Computed values

formula & symmetry & functional & electron-phonon resistivity at 300 K [micro-ohm cm] \\
\hline
Nb4V & R-3m & r2SCAN & 38.9 \\